Calculated properties

r2SCAN predicts that the BeGeAsP (10-1) surface in Cc, no. 9 (remark: may be polar) has a surface energy σ of 1.15 J m⁻².